Simulation summary

RPBE//rev-vdW-DF2 run on surface reaction Al(CH3)2(ads) + MoO2F2(ads) → Al(CH3)2F(ads) + MoO2F(ads) on Mo(110) (remark: this method puts whole depositions too far uphill; a pose with a barely broken bond is lower) finished: reaction energy E_rxn, non-interacting separate adsorbates = -0.58 eV
ωB97M-V//r²SCAN+rVV10 run on amorphous SiO2 surface bearing 4.1 OH groups per nm², reaction OH* + pyrrole → NC4H4* + H2O, cell footprint 1.45 nm² (remark: not checked against measurements; one patch of a glass that a learned potential made; the slab has a lower form) finished: ΔEr for forming the adsorbed products from the non-interacting reactants = 0.34 eV, net reaction energy with reactants and products at infinite separation = 0.52 eV, desorption energy E_des of the gas-phase product = 0.18 eV
r²SCAN+rVV10//rev-vdW-DF2 run on reaction Rh(EtCp)* + O* → Rh(cyclo[C(CHCH3)CHCHCHCH])* + OH* on Rh(211) (remark: this method puts whole depositions too far uphill; the slab's lower magnetic state isn't used) finished: reaction energy E_rxn, non-interacting separate adsorbates = -0.58 eV
rev-vdW-DF2 run on CH2NH2* → CHNH2* + H* on Ru(10-15) (remark: not checked against measurements) finished: reaction energy E_rxn, non-interacting separate adsorbates = -0.01 eV
RPBE//rev-vdW-DF2 run on the reaction cyclo[CCCH2CH2CCHCH2CH2]* + O* → cyclo[CCCH2CH2CCCH2CH2]* + OH* on Ir(211) (remark: not checked against measurements) finished: reaction energy E_rxn, non-interacting separate adsorbates = 0.95 eV
rev-vdW-DF2//r²SCAN+rVV10 run on clean tungsten (110) surface, reaction CHO2* → H* + CO2 at a full inhibitor layer of HCOOH (bound by HCOOH → CHO2* + ½ H2; 7.4 per nm²), cell footprint 1.48 nm² (remark: r2SCAN+rVV10 missed its lab check on layers' densities and losses) finished: E_rxn, adsorbed final state = 0.46 eV, reaction energy after desorption of the gaseous product = 1.76 eV, desorption energy E_des of the gas-phase product = 1.30 eV
RPBE//rev-vdW-DF2 run on CH2CH* → C2H2* + H* on Co(0001) (remark: not checked against measurements) finished: reaction energy E_rxn, non-interacting separate adsorbates = -0.64 eV
rev-vdW-DF2//r²SCAN+rVV10 run on amorphous HfO2 surface bearing 6.7 OH groups per nm², reaction O-H* + Hf(MeCp)2Me(OMe) → O-Hf(MeCp)2(OMe)* + CH4 (Hf(MeCp)2Me(OMe) = methoxo(methyl)bis(methylcyclopentadienyl)hafnium) at a full inhibitor layer of butylphosphonic acid (bound by BuPO3H2 + OH* → PC4H10O3* + H2O; 3.3 per nm²), cell footprint 1.19 nm² (remark: not checked against measurements; a spectator ligand has slipped on or left its metal; one patch of a glass that a learned potential made) finished: ΔEr for forming the adsorbed products from the non-interacting reactants = 0.55 eV
rev-vdW-DF2 run on surface reaction Ti(NH)I2(ads) + H(ads) → Ti(NH)I(ads) + HI(ads) on N/Ti-terminated TiN(100) (remark: this method puts whole depositions too far uphill) finished: reaction energy E_rxn, non-interacting separate adsorbates = 2.07 eV